DFT results

crystal & space group & case & functional & lattice constant a [Å] & lattice constant c [Å] & mean distance from the doped site to its 12 nearest neighbours [Å] & change in volume per atom [%] \\
\hline
tetragonal FePtPdNi₅ & P4/mmm & Ni-site Mn (next to 4 Fe and 8 Ni), 1/20 substitution & DFT (PBEsol) & 3.685 & 6.945 & 2.521 & 0.606 \\